rigid-ion Morse (force field) predicts that the (100) surface plane of TiSiO4 (P-421m) (thickness t = 10.9 Å) has a surface energy σ of 1.56 J/m2.
r²SCAN predicts that the (100) surface plane of intermetallic TaNb8 (I4/mmm) (thickness t = 4.9 Å) (remark: doubtful) has an average DOS within approximately ±0.2 eV of the Fermi level of 0.745 states/eV per atom.
rVV10 predicts that As substituting for S in 1T-NbS2 (P-3m1) (1 in 18) has an average DOS within approximately ±0.4 eV of the Fermi level of 0.553 states/eV per atom.
AM05 gives CaMnIrO4 (calcium manganese iridium oxide) (P2/m) (remark: doubtful: it includes the strain energy of another functional's geometry) a formation energy referenced to the Cmmm phases of Ca2IrO4 and Mn2IrO4 of -29.94 meV per atom.